Simulation summary

Q: What does LAK on r2SCAN geometries give for an O atom (bonded to 2 In and 1 Ga; 2.86 Å from the defect) at interstitial H (charge +1; as a hydroxyl; nearest metals Ga at 2.5 Å, Ga at 2.6 Å, In at 2.7 Å, In at 2.8 Å and In at 2.9 Å) in a-InGaO (In:Ga = 2:1) (remark: such values missed their lab check; a learned potential made the glass)?
A: The quadrupole coupling C_Q of ¹⁷O is 4.91 MHz.

Task: estimate the LAK on r2SCAN geometries result for an O atom (of a hydroxyl; neighbours Zn at 2.03 Å (which has 4 O), Zn at 2.09 Å (4 O), In at 2.15 Å (5 O); H at 0.980 Å; 0.98 Å from the defect) at interstitial H (charge +1; as a hydroxyl; nearest metals Zn at 2.4 Å, In at 2.5 Å, Zn at 2.8 Å, Zn at 2.9 Å and Ga at 3.2 Å) in low-density non-crystalline InGaZnO$_4$ (mass density 4.75 g/cm³) (remark: such values missed their lab check; a learned potential made the glass; includes a lasting rearrangement of the glass).
Answer: quadrupole coupling C_Q of ¹⁷O -5.47 MHz and field-gradient asymmetry η 0.66

Q: What does HSE06 on r2SCAN geometries give for an O atom (bonded to 4 In; 3.27 Å from the defect) at an O vacancy holding one H (charge +1; as H on metal; the missing O was bonded to 3 In; nearest metals In at 1.9 Å, In at 2.0 Å, In at 2.9 Å, In at 3.6 Å and In at 3.7 Å) in In$_2$O$_3$ in the amorphous phase (remark: such values missed their lab check; a learned potential made the glass; the sign means little, as η is near 1)?
A: The quadrupole coupling C_Q of ¹⁷O is -1.93 MHz.

Task: estimate the LAK on r2SCAN geometries result for an O atom (bonded to 1 In and 2 Ga; to 2 In and 2 Ga without the defect; 2.77 Å from the defect) at an O vacancy (charge +2; the missing O was bonded to 2 In and 2 Ga; nearest metals Ga at 2.2 Å, In at 2.3 Å, In at 2.5 Å, Ga at 2.8 Å and Zn at 3.3 Å) in amorphous In-Ga-Zn oxide (In:Ga:Zn = 4:1:1) (remark: such values missed their lab check; a learned potential made the glass; includes a lasting rearrangement of the glass).
Answer: quadrupole coupling C_Q of ¹⁷O 3.61 MHz